Formula; Symmetry; Case; Functional; Conduction band minimum below the vacuum level [eV]
Ca2MnO4; I4/mmm; (101) surface, ending in O over Ca, from the bulk band edges; HSE06; 3.40
Mg1 P4 Si2 Zn1; No. 82; (001) surface, outermost layer half a plane of P, subsurface MgSi, from the bulk band edges; HSE06; 4.16
CaH4As2O8; P-1; (010) surface, ending in half a plane of H over H and O, from the bulk band edges; HSE06; 2.78
As4 Cd1 Ga2 Sn1; No. 121; (110) surface, outermost layer half a plane of Ga₂As₂, subsurface CdSnAs₂, from the bulk band edges; r2SCAN+rVV10; 4.28